Simulation summary

According to r2SCAN meta-GGA, GaAu₅Sb [#123] has a gold 5d occupation number per atom of 9.7, an occupied Au 5d band centre relative to E_F of -4.67 eV, a gallium 4s occupation number per atom of 1.5, an occupied Ga 4s band centre relative to E_F of -6.29 eV, a gallium 4p occupation number per atom of 2.4 and an occupied Ga 4p band centre relative to E_F of -4.34 eV.
At the r2SCAN meta-GGA level, Y4NiIn3 [P4/mmm] shows an indium 5p occupation number per atom of 2.3 and an occupied In 5p band centre relative to E_F of -2.20 eV.
According to r2SCAN meta-GGA, InZr₂HfB [#123] has a hafnium 5d occupation number per atom of 2.9, an occupied Hf 5d band centre relative to E_F of -2.17 eV, a zirconium 4d occupation number per atom of 2.9, an occupied Zr 4d band centre relative to E_F of -2.08 eV, an indium 5s occupation number per atom of 1.1 and an occupied In 5s band centre relative to E_F of -6.09 eV.
According to r²SCAN+rVV10, C₈H₁₀Cl₂N₆Zn [#15] has a hydrogen 1s occupation number per atom of 0.6, a DOS-weighted average of E − E_VBM over occupied H 1s states of -6.87 eV, a chlorine 3p occupation number per atom of 5.7 and a DOS-weighted average of E − E_VBM over occupied Cl 3p states of -2.14 eV.
At the r2SCAN meta-GGA level, ReNa₃O₅ [#152] shows a rhenium 5d occupation number per atom of 3.8, a DOS-weighted average of E − E_VBM over occupied Re 5d states of -4.94 eV, an oxygen 2p occupation number per atom of 4.9 and a DOS-weighted average of E − E_VBM over occupied O 2p states of -2.31 eV.
According to r²SCAN+rVV10, Ho5Bi3 [Pnma] has a holmium 5d occupation number per atom of 2.2, an occupied Ho 5d band centre relative to E_F of -1.90 eV, a bismuth 6s occupation number per atom of 1.6, an occupied Bi 6s band centre relative to E_F of -11.51 eV, a bismuth 6p occupation number per atom of 3.7 and an occupied Bi 6p band centre relative to E_F of -3.12 eV.
According to r2SCAN meta-GGA, Pd8Ga2Al [C2/m] has a palladium 4d occupation number per atom of 9.3, an occupied Pd 4d band centre relative to E_F of -2.91 eV, a gallium 4s occupation number per atom of 1.1, an occupied Ga 4s band centre relative to E_F of -7.17 eV, a gallium 4p occupation number per atom of 2.0 and an occupied Ga 4p band centre relative to E_F of -3.93 eV.
At the r²SCAN+rVV10 level, YFrTe₄ [#125] shows an yttrium 4d occupation number per atom of 1.9, a tellurium 5s occupation number per atom of 1.8, a DOS-weighted average of E − E_VBM over occupied Te 5s states of -11.50 eV, a tellurium 5p occupation number per atom of 4.4 and a DOS-weighted average of E − E_VBM over occupied Te 5p states of -3.00 eV.
According to r2SCAN meta-GGA, LaPtCu2Ga2 [Cmmm] has a lanthanum 5d occupation number per atom of 2.3, an occupied La 5d band centre relative to E_F of -2.65 eV, a lanthanum 4f occupation number per atom of 0.2, an occupied La 4f band centre relative to E_F of -2.25 eV, a platinum 5d occupation number per atom of 9.0 and an occupied Pt 5d band centre relative to E_F of -3.61 eV.
According to r2SCAN meta-GGA, Cs₂LiMnC₆N₆ [#225] has a nitrogen 2p occupation number per atom of 3.6 and a DOS-weighted average of E − E_VBM over occupied N 2p states of -3.85 eV.
According to r2SCAN meta-GGA, Cs2In3 [I4/mmm] has a cesium 5p occupation number per atom of 5.9, an occupied Cs 5p band centre relative to E_F of -10.62 eV, an indium 5s occupation number per atom of 1.2, an occupied In 5s band centre relative to E_F of -5.19 eV, an indium 5p occupation number per atom of 2.2 and an occupied In 5p band centre relative to E_F of -2.20 eV.
According to r2SCAN meta-GGA, InTa₄C₂As [#187] has a carbon 2p occupation number per atom of 3.3, an occupied C 2p band centre relative to E_F of -5.34 eV, an arsenic 4s occupation number per atom of 1.5, an occupied As 4s band centre relative to E_F of -12.42 eV, an arsenic 4p occupation number per atom of 3.6 and an occupied As 4p band centre relative to E_F of -4.52 eV.